Calculated properties

crystal, space group, method, result
ordered CuTe0.2S0.8, P1, r2SCAN, crystallographic density D_x 5.20 g/cc; E_hull (compound itself excluded from the hull) 12 meV per atom; atomization energy per atom 3.60 eV/atom; DOS at E_F 0.64 per eV per atom
NaCaSb, Pnma, r2SCAN, E_form -0.93 eV/atom